| Crystal | Space group | System | Theory | Remark | Result |
|---|---|---|---|---|---|
| Li3PS4 | I-42m | (100) surface, 13.9 Å film | r²SCAN+rVV10 | - | conduction band minimum below the vacuum level 3.51 eV |
| AlIn3P2Sb2 | Cm | - | GGA-PBE | - | formation energy per atom -0.19 eV atom⁻¹ |
| rutile WO2 | P42/mnm | (001) surface, 5.4 Å film | GGA-PBEsol | - | electronic density of states near the Fermi level (within about 0.2 eV) 0.186 states/eV per atom |
| NaAlSi | - | (100) film, about 8 Å thick, with Tl for the outermost Al | rev-vdW-DF2 | - | theoretical band gap 0.00 eV |
| ZnBi | Pbca | (001) surface, 8.3 Å film | GGA-PBE | - | theoretical E_g^dir 0.230 eV |
| GeSi2N4 | Cc | Ga dopant on a Ge site (Ga_Ge), 1 in 4 | SCAN | doubtful: it includes the strain energy of another functional's geometry | substitution energy 0.75 eV |
| anti-La2O3-type Mg3Sb2 | - | neutral Li interstitial (Li_i), 45-atom cell | GGA-PBEsol | - | largest displacement magnitude among host-lattice atoms 0.129 Å |
| InGaBP3 | P3m1 | - | GGA-PBEsol | without LO-TO splitting | highest phonon wavenumber at q = 0 (without LO–TO splitting) 722 cm^-1 |
| WNbO4 | Cmmm | (010) surface, 10.6 Å film | GGA-PBEsol | - | work function φ 4.65 eV |
| Mg3Al2O6 | R3m | neutral vacant Mg site (Va_Mg) (site 2 of 3), 44-atom cell, from the pure elements | RPBE | doubtful: it includes the strain energy of another functional's geometry | defect formation enthalpy ΔH_f 7.91 eV |
| Sc2InN3 | P-3m1 | (10-10) slab, 5.6 Å film | RPBE | - | work function φ 1.89 eV |
| InBP2 | P-4m2 | Ge substituting for In, 1 in 8 | PBE+D3 | - | substitution energy 0.52 eV |
| ScNbB2 | Pmn21 | (100) slab, 4.7 Å film | GGA-PBE | - | electronic density of states near the Fermi level (within about 0.2 eV) 0.533 states/eV per atom |
| InGa2AlO6 | R3 | neutral In vacancy, 40-atom cell, from the pure elements | GGA-PBEsol | - | defect formation enthalpy ΔH_f 7.96 eV |
| Zr2WTiSe8 | C2/m | sheet, 2 layers | rev-vdW-DF2 | - | cleavage energy 0.41 J/m² |
| Co2ZrSi2 | I4/mmm | - | WC | - | electronic density of states near the Fermi level (within about 0.2 eV) 0.514 states/eV per atom |
| CoAl5 | P2/m | neutral Al on the Co site (Al_Co), 36-atom cell | GGA-PBEsol | - | mean outward displacement of first-shell atoms from the defect site 0.068 Å; largest displacement magnitude among host-lattice atoms 0.134 Å |
| TiMn2B6 | R-3m | - | r²SCAN | - | electronic density of states near the Fermi level (within about 0.4 eV) 0.293 states/eV per atom; spin polarisation near the Fermi level 31.79 %; largest on-site spin moment 2.868 μ_B |
| Al2CS | P3m1 | - | GGA-PBEsol | - | lattice parameter a 3.436 Å; cell parameter along the c axis 6.029 Å |
| W2MoSi6 | C222 | (001) slab, 19.9 Å film | r²SCAN+rVV10 | doubtful: it includes the strain energy of another functional's geometry | surface energy 2.36 J/m² |
| MgCdAsCl | P3m1 | (11-20) slab, 8.8 Å film | HSE06 | doubtful: the cells may differ in a second way, such as a distortion that only some of them made, so their differences needn't come from the stated change | theoretical band gap 1.20 eV |
| ordered Mg0.5Cd0.5Te | R3m | - | r²SCAN | - | theoretical band gap 1.83 eV |
| BiSb3Se2Te4 | - | Ge dopant on a Sb site (Ge_Sb) (site 1 of 3) in a sheet, 1 in 6 | GGA-PBEsol | - | lattice parameter a 4.128 Å; b-axis lattice constant 7.191 Å; distance between the outermost atomic planes 7.078 Å; mean dopant-site bond length (CN = 6) 2.861 Å; change in the in-plane area per atom -1.700 % |
| NaTaN2 | R-3m | (11-20) slab, 9.3 Å film | GGA-PBEsol | - | surface energy 1.56 J/m² |